Computed values

When BaIn$_4$Se$_7$ [Pmn2$_1$] is calculated with G0W0 with the Wannier-Mott model (from r²SCAN) (remark: with the binding by the Wannier-Mott model), the computed E$_g$^opt (G0W0+BSE) is 2.54 eV and the G0W0-BSE energy of the first direct exciton is 2.54 eV.